r²SCAN run on indium monosulfide (Pnnm), +4.5% shear, axes [100] and [001] finished: nearest-neighbor distance averaged over all atoms = 2.526 Å, shortest In–X distance (X in the first shell) = 2.526 Å, longest center-to-vertex distance in the In coordination polyhedron = 2.799 Å
Vashishta (force field) run on cubic indium phosphide (F-43m), -3% [110] uniaxial strain finished: energy difference ΔE with respect to the unstrained lattice = 6.106 meV/atom, axial stress under uniaxial loading (tensile positive) = -2.560 GPa